Computed values

Q: What does transition-state theory on HSE06-D3(BJ)//r2SCAN+rVV10 give for the reaction O-[C6H12BO2]* + Hf(NMe2)4 → O-Hf(NMe2)3* + [C6H12BO2]NMe2 (Hf(NMe2)4 = tetrakis(dimethylamido)hafnium) at a full inhibitor layer of pinacolborane (bound by HBpin + H* → BC6H12O2* + H2; 3.3 per nm²), less one molecule per cell, on non-crystalline HfO<sub>2</sub> with 6.7 surface OH groups per square nanometer (10 Pa gas pressure, 1.19 nm² cell) (remark: not checked against measurements; from a constrained structure, not a true saddle; one patch of a glass that a learned potential made; the true top may be higher; with estimated vibrations)?
A: The log10 of the net rate per site in s⁻¹ at 150 °C, ignoring competing reactions is -15.9, the log10 of the net rate per site in s⁻¹ at 250 °C, ignoring competing reactions is -14.4 and the log10 of the net rate per site in s⁻¹ at 350 °C, ignoring competing reactions is -13.3.

Q: What does transition-state theory on r2SCAN+rVV10 give for the reaction [C5H7O2]* + MoF6 → F* + [C5H7O2]MoF5* at a full inhibitor layer of acetylacetone (enol) (bound by Hacac → C5H7O2* + ½ H2; 3.4 per nm²) on clean TiN(100) surface (10 Pa gas pressure, 1.78 nm² cell) (remark: not checked against measurements; each molecule is taken to wait as the bound ion; from a constrained structure, not a true saddle; its electronic state is in doubt; the adsorbed precursor is ionized, so this holds only at about one per cell; the final products' energy is unknown; with estimated vibrations)?
A: The log10 of the net rate per site in s⁻¹ at 250 °C, ignoring competing reactions is -16.4, the log10 of the net rate per site in s⁻¹ at 400 °C, ignoring competing reactions is -10.3 and the log10 of the net rate per site in s⁻¹ at 550 °C, ignoring competing reactions is -6.5.

Task: estimate the transition-state theory on r2SCAN+rVV10 result for the reaction Ru(EtCp)2 → Ru(EtCp)* + EtCp* (Ru(EtCp)2 = bis(ethylcyclopentadienyl)ruthenium) on W(110), with half a layer of O in threefold hollows (2×1) (1.13 nm² cell, gas at 10 Pa) (remark: this method missed its lab check on sticking probabilities; the saddle covers only part of the step; with estimated vibrations).
Answer: log10 of the net rate per site in s⁻¹ at 150 °C, ignoring competing reactions -3.6, log10 of the net rate per site in s⁻¹ at 250 °C, ignoring competing reactions -3.1, log10 of the net rate per site in s⁻¹ at 350 °C, ignoring competing reactions -2.7 and log10 of the net rate per site in s⁻¹ at 450 °C, ignoring competing reactions -2.4